According to rev-vdW-DF2, a two-dimensional structure of WSeTe has an electron effective mass of 0.38 electron masses.

According to PBE, cubic HfO2 [Fm-3m] has an electron effective mass of 0.85 electron masses.

At the PBE level, wurtzite AlSb shows an electron effective mass of 0.15 electron masses. As measured, AlSb (zincblende, F-43m) has an electron mass of 0.39 m_e.

At the LDA level, SbBN2 [P-3m1] (uniaxially strained by +1.5% along [0001]) (remark: doubtful) shows an electron effective mass of 0.90 electron masses.

At the SCAN level, Ca2ZrHfO6 [R3m] shows an electron effective mass of 0.47 electron masses.

At the PBEsol level, Ca3SnSe4 (calcium tin selenide) [Pmmm] (remark: doubtful) shows an electron effective mass of 0.15 electron masses.

According to r2SCAN+D3(BJ), MoSeS [C2/m] (+1% (100) biaxial strain) (remark: doubtful) has an electron effective mass of 0.66 electron masses.

At the PBE+D3(BJ) level, W3MoS8 (tungsten molybdenum sulfide) [Imm2] (-2% (010) biaxial strain) (remark: doubtful) shows an electron effective mass of 0.47 electron masses.

According to r2SCAN, Pb2MoO5 [C2/m] (+2% uniaxial strain along [010]) (remark: doubtful) has an electron effective mass of 1.12 electron masses.

According to rev-vdW-DF2, AlB5N6 [Amm2] (at 4.5 GPa) has an electron effective mass of 0.49 electron masses.

According to PBEsol, Sr2Pb2ZrSnTi2O12 [I4mm] (-3% biaxial strain in (110), no Poisson relaxation) (remark: doubtful) has an electron effective mass of 0.67 electron masses.

According to r2SCAN, vacancy-ordered double perovskite Rb2SnCl6 (+3% strain along [110], no Poisson relaxation) has an electron effective mass of 0.55 electron masses.

At the r2SCAN+rVV10 level, PbSO4 [Pmn21] (remark: doubtful) shows an electron effective mass of 1.18 electron masses.

According to GLLB-SC, PbZrO3 (lead zirconium oxide) [Amm2] has an electron effective mass of 0.41 electron masses.

According to PBEsol, MgZnSn2O6 (magnesium zinc tin oxide) [R3] (+1.5% biaxial strain in (0001), no Poisson relaxation) has an electron effective mass of 0.22 electron masses.

According to PBEsol, AlTaO4 [C2/m] (-1% biaxial strain in the (001) plane) has an electron effective mass of 1.16 electron masses.

At the revPBE level, a two-dimensional structure of BiSbSeTe2 shows an electron effective mass of 0.10 electron masses.

According to PBE, CsPbF3 (cesium lead fluoride) [Pm-3m] (in the unit cell of CsCaF3) has an electron effective mass of 0.34 electron masses.

At the revPBE level, Pb2LaTaO6 (lead lanthanum tantalum oxide) [C2/m] shows an electron effective mass of 0.38 electron masses.

According to r2SCAN, TiWO5 [I4mm] (on the lattice of SnWO5) (remark: doubtful) has an electron effective mass of 0.44 electron masses.

According to PBEsol, ZrSiO4 [P21/c] has an electron effective mass of 0.97 electron masses.

According to GLLB-SC, a two-dimensional structure of Sb2Se2Te (in-plane strain: -1.6%, biaxial) has an electron effective mass of 0.16 electron masses.

At the PBE level, Zr2HfO6 [P-3m1] (at 2.5 GPa) shows an electron effective mass of 0.90 electron masses.

At the PBE level, Pb2ZrTiO6 (lead zirconium titanium oxide) [Imm2] shows an electron effective mass of 0.93 electron masses.